ordered Rb0.5K0.5MgF3 (Fm-3m) / HSE06 / E_f -3.39 eV atom⁻¹
Cs2V2HBr5 (Ama2) / r2SCAN+U / E_f -1.39 eV atom⁻¹